First-principles data

Compound  System  Functional  Remark  Result
Zr(OEt)4 adsorbed on hydroxylated α-Al2O3(0001), with 15.3 bridging OH per nm²  intact molecule, surface coverage 0.73 nm^-2  r2SCAN+rVV10  -  shortest bond from adsorbate Zr to surface O 2.33 Å; shortest hydrogen bond (O-H···O, from the surface's H to the acceptor) 1.73 Å; largest change in Zr-O bond length on adsorption 0.084 Å; largest change in C-O bond length on adsorption 0.017 Å
gaseous W(OMe)  name: methoxotungsten  binary-encounter-Bethe (BEB) theory on Hartree-Fock orbitals with an ωB97M-V threshold  not checked against measurements; Hartree-Fock's electronic state may differ from DFT's; a ground state's spin is unsure  total electron-impact ionization cross section at 8 eV 0.200 Å²; total electron-impact ionization cross section at 10 eV 0.859 Å²; total electron-impact ionization cross section at 12 eV 1.73 Å²; total electron-impact ionization cross section at 15 eV 3.05 Å²; total electron-impact ionization cross section at 20 eV 5.03 Å²; total electron-impact ionization cross section at 30 eV 7.66 Å²
gas-phase dissociative electron attachment e⁻ + Ti(NHMe)4 → Ti(NHMe)3⁻ + NHMe  -  ωB97M-V//ωB97X-D3(BJ)  not checked against measurements; a ground state's spin is unsure  thermochemical threshold energy at 0 K 3.50 eV
amorphous mixed oxide of indium, gallium and zinc in the atomic proportions 5:1:6  In atom (bonded to 6 O at 2.08 to 2.33 Å) (the higher in coupling of 2 such), quenched, defect-free, sample ID 3  HSE06 on r2SCAN geometries  such values missed their lab check, which had only other elements; a learned potential made the glass  quadrupole coupling C_Q of ¹¹⁵In 188 MHz
gaseous Si(SiH3)Cl2  name: dichloro(silyl)silicon  CCSD(T)//ωB97X-D3(BJ)  -  adiabatic ionization energy 7.25 eV
α-cristobalite SiO2(101) surface with a single-silanol density of 4.9 nm⁻²  reaction O-SiMe3* + Si2Cl6 → O-Si(SiCl3)Cl2* + SiMe3Cl (inhibitor's displacement; following O-H* + SiMe3(NMe2) → O-SiMe3* + HNMe2; the grafted Si is bonded to one O of the surface; SiCl3 = trichlorosilyl), surface supercell of 1.63 nm²  HSE06-D3(BJ)//r2SCAN+rVV10  not checked against measurements  adsorption energy before reaction (negative if bound) -0.76 eV; reaction energy (from the separated reactants to the separated products) -0.39 eV; reaction energy (from the separated reactants to the adsorbed products, before desorption) -0.96 eV; desorption energy of the gaseous product 0.57 eV
bare (0001) face of ruthenium  tetrakis(ethylmethylamido)hafnium adsorbed on a full inhibitor layer of acetylacetone (enol) (bound by Hacac → C5H7O2* + ½ H2; 2.5 per nm²), supercell area of 1.57 nm²  r2SCAN+rVV10  -  shortest distance from the molecule's H to an inhibitor's H 2.08 Å; height of the precursor's Hf above the undisturbed layer's top heavy atom 0.6 Å; net Bader charge of the adsorbed molecule 0.02 e
gas-phase reaction SiMe3Br → SiMe3 + Br  -  PBE0-D3(BJ)  -  Si-Br distance to the leaving ligand in the reactant 2.248 Å; total Wiberg-Mayer bond order to the leaving ligand 0.88; relaxed force constant of the bond that breaks 203 N/m; Bader charge on the leaving ligand in the reactant -0.74 e; electronic dissociation energy to unrelaxed fragments 431 kJ/mol